crystal, symmetry, system, functional, average outward movement of the atoms coordinating the defect site [Å], maximum atomic displacement in the host lattice [Å]
InGa₃O₆, Cm, "neutral point defect V_O (site 2 of 6), calculated in a cell of 30 atoms", DFT-PBE, -0.057, 0.243